According to r2SCAN, Ta5VPtSb [Pmm2] has a mass density of 15.21 g/cm³, an average distance from each atom to its closest neighbor of 2.626 Å, a length of lattice vector a of 5.175 Å, a unit-cell edge length b of 5.210 Å, a unit cell dimension c of 5.150 Å and an avg. NN distance at the Pt site (12 neighbors) of 2.887 Å.

According to PBEsol, RePd6Au2 [C2/m] has a mass density of 15.05 g/cm³, an average distance from each atom to its closest neighbor of 2.709 Å, a length of lattice vector a of 8.755 Å, a unit-cell edge length b of 3.920 Å, a unit cell dimension c of 8.274 Å and an angle β between the conventional lattice vectors a and c of 108.7 deg.

At the HSE06 level, PbMgSSe [R-3m] (R3m order with 12% unlike pairs) shows a mass density of 6.120 g/cm³, an average distance from each atom to its closest neighbor of 2.824 Å, a length of lattice vector a of 4.001 Å and a unit cell dimension c of 80.45 Å.

According to r2SCAN, MgIn2N [P6_3/mmc] has a mass density of 6.086 g/cm³, an average distance from each atom to its closest neighbor of 2.546 Å, a length of lattice vector a of 3.352 Å, a unit cell dimension c of 15.03 Å and an avg. NN distance at the In site (3 neighbors) of 2.371 Å.

According to PBEsol, Ag2Li2TiS4 [I-42m] has a mass density of 3.708 g/cm³, an average distance from each atom to its closest neighbor of 2.354 Å, a length of lattice vector a of 5.857 Å, a unit cell dimension c of 10.59 Å and an avg. NN distance at the Li site (4 neighbors) of 2.414 Å.

In the lab, WNi4 (I4/m) shows a = 5.73 Å (tI10). At the PBEsol level, WNi4 [I4/m] shows a mass density of 12.33 g/cm³, an average distance from each atom to its closest neighbor of 2.504 Å, a length of lattice vector a of 5.668 Å, a unit cell dimension c of 3.511 Å and an avg. NN distance at the W site (12 neighbors) of 2.520 Å.

According to r2SCAN, CdSnO2 [I-42d] has a mass density of 6.139 g/cm³, an average distance from each atom to its closest neighbor of 2.249 Å, a length of lattice vector a of 5.161 Å, a unit cell dimension c of 10.69 Å and an avg. NN distance at the Sn site (4 neighbors) of 2.287 Å.

According to PBEsol, ordered KRbTe0.5Se0.5 [Imma] has a mass density of 2.937 g/cm³, an average distance from each atom to its closest neighbor of 3.413 Å, a length of lattice vector a of 8.029 Å, a unit-cell edge length b of 8.033 Å, a unit cell dimension c of 15.98 Å and an avg. NN distance at the K site (10 neighbors) of 3.773 Å.

According to r2SCAN, Mo4V5CrCo2 [C2/m] has a mass density of 8.401 g/cm³, an average distance from each atom to its closest neighbor of 2.527 Å, a length of lattice vector a of 8.257 Å, a unit-cell edge length b of 4.809 Å, a unit cell dimension c of 8.480 Å and an angle β between the conventional lattice vectors a and c of 108.4 deg.

According to r2SCAN, IrCu2Ni [I4/mmm] has a mass density of 12.97 g/cm³, an average distance from each atom to its closest neighbor of 2.565 Å, a length of lattice vector a of 3.628 Å, a unit cell dimension c of 7.354 Å and an avg. NN distance at the Cu site (12 neighbors) of 2.577 Å.

According to PBEsol, Li2HgSiSe3Te [P1] (P1 order with 67% unlike pairs) has a mass density of 4.955 g/cm³ and an average distance from each atom to its closest neighbor of 2.423 Å.

At the r2SCAN+D3(BJ) level, CuSbSeTe [R-3m] shows a mass density of 6.427 g/cm³, an average distance from each atom to its closest neighbor of 2.682 Å, a length of lattice vector a of 4.139 Å, a unit cell dimension c of 40.95 Å and an avg. NN distance at the Sb site (3 neighbors) of 2.785 Å.

According to r2SCAN+D3(BJ), C7H8N4Te [P21] has a mass density of 2.080 g/cm³, an average distance from each atom to its closest neighbor of 1.208 Å, a length of lattice vector a of 4.376 Å, a unit-cell edge length b of 5.767 Å, a unit cell dimension c of 17.45 Å and an angle β between the conventional lattice vectors a and c of 90.03 deg.

At the PBEsol level, Mn2Pd2Ni3 [C2/m] shows a mass density of 9.482 g/cm³, an average distance from each atom to its closest neighbor of 2.519 Å, a length of lattice vector a of 8.374 Å, a unit-cell edge length b of 3.662 Å, a unit cell dimension c of 5.739 Å and an angle β between the conventional lattice vectors a and c of 96.86 deg.

According to r2SCAN, Hf4VMoN4 [Cm] has a mass density of 11.98 g/cm³, an average distance from each atom to its closest neighbor of 2.119 Å, a length of lattice vector a of 9.895 Å, a unit-cell edge length b of 4.539 Å, a unit cell dimension c of 6.218 Å and an angle β between the conventional lattice vectors a and c of 114.5 deg.

According to r2SCAN, MnFe2SiGe [Pmma] has a mass density of 6.679 g/cm³ and an average distance from each atom to its closest neighbor of 2.417 Å.